DFT results

With transition-state theory on optB88-vdW//r2SCAN+rVV10 (no better than guessing on published processes), we obtain for the initial uptake of bis(cyclopentadienyl)cobalt after the inhibitor bis(dimethylamino)dimethylsilane (100 Pa; a full layer wherever it stays) on clean Cu(111) vs. SiOCH modelled as methylated a-SiO₂ with 2.8 Si-CH₃/nm² and 1.4 OH/nm² (p_precursor = 10 Pa) (remark: r2SCAN+rVV10 missed its lab check on sticking probabilities; first steps on ideal surfaces, not a film's selectivity; one patch of a glass that a learned potential made; the slab may have a lower form; this approach missed its lab check on selectivity; uptake on Cu(111) may be too high; uptake on SiOCH is rough) a base-10 logarithm of the uptake rate on Cu(111) relative to SiOCH at 150 °C of 10.1, a base-10 logarithm of the uptake rate on Cu(111) relative to SiOCH at 250 °C of 7.9 and a base-10 logarithm of the uptake rate on Cu(111) relative to SiOCH at 350 °C of 6.4.